Formula  Space group  Method  Remark  Energy of mixing from K2Ga3 and Na2Ga3 in the I4/mmm structure [meV/atom]
K3NaGa6  I4mm  r²SCAN  doubtful: the cell and its end members may not have kept one structure  10.47